Cl_O in amorphous In-Ga oxide (In:Ga = 2:1), charge +1, as a chloride ion, with Cl bonded to Ga at 2.19 Å, Ga at 2.64 Å, In at 2.89 Å by r²SCAN (remark: a learned potential made the glass) -> maximum harmonic wavenumber ν̃_max of the defect atoms, host held fixed 332 1/cm, QTAIM charge of that Cl atom -0.63 e